r2SCAN meta-GGA gives a Ga atom (bonded to 4 O at 1.80 to 1.85 Å) (the higher in coupling of 2 such) in amorphous Ga<sub>2</sub>O<sub>3</sub> (a-Ga<sub>2</sub>O<sub>3</sub>) (undefected host, quenched structure no. 4) (remark: such values missed their lab check; a learned potential made the glass) a ⁷¹Ga NMR quadrupolar coupling parameter C_Q of 9.8 MHz and an EFG asymmetry parameter η of 0.57.
r2SCAN meta-GGA predicts that a Ga atom (bonded to 4 O; to 5 O without the defect; 2.48 Å from the defect) at an O vacancy (charge 0; the missing O was bonded to 2 Ga and 1 Zn; nearest metals Ga at 1.3 Å, Zn at 1.9 Å, Ga at 2.5 Å, Ga at 3.1 Å and Zn at 3.4 Å) in amorphous InGaZnO<sub>4</sub> (a-InGaZnO<sub>4</sub>) (remark: such values missed their lab check; a learned potential made the glass) has a ⁷¹Ga NMR quadrupolar coupling parameter C_Q of 11.1 MHz and an EFG asymmetry parameter η of 0.81.